{"compound": "monoclinic HgAl₂PbCl₄", "space_group": "C2/m, #12", "method": "DFT (PBEsol)", "mean atomic volume [Å³/atom]": 25}
{"compound": "Rb4HClBr2", "space_group": "P2/m", "method": "r2SCAN meta-GGA", "wavenumber of the lowest-lying optical phonon at the Brillouin zone centre (negative if imaginary) [cm-1]": 35.31}
{"compound": "orthorhombic Mg₄ZnS₂Se₃", "space_group": "Imm2, #44", "system": "-0.75% (001) biaxial strain", "method": "r2SCAN meta-GGA", "static dielectric constant ε0": 7}
{"compound": "tetragonal TaPt", "space_group": "P4/nmm, #129", "method": "DFT (PBEsol)", "heat of formation [eV/atom]": -0.6}
{"compound": "tetragonal BaSr₃Cl₄Br₄", "space_group": "I4mm, #107", "method": "TPSS", "remark": "doubtful: it includes the strain energy of another functional's geometry", "SrClBr–BaClBr mixing energy (P4/nmm endmembers as reference) [meV atom⁻¹]": 4.317}
{"compound": "tetragonal Ti₄MoPd₃", "space_group": "P4/mmm, #123", "method": "PET-MAD-S 1.6 (machine-learned potential)", "remark": "without LO-TO splitting", "highest-frequency Γ mode without LO–TO splitting [cm-1]": 288}
{"compound": "Rb2Ga2SeTe3", "space_group": "C2", "method": "r2SCAN meta-GGA", "directional harmonic mean hole mass ⟨1/mh*⟩⁻¹ [m_e]": 0.561}
{"compound": "cubic MnRhPtGa", "space_group": "F-43m, #216", "system": "fixed MnRhPtAl cell", "method": "r2SCAN meta-GGA", "wavenumber of the lowest-lying optical phonon at the Brillouin zone centre (negative if imaginary) [cm-1]": 152.5}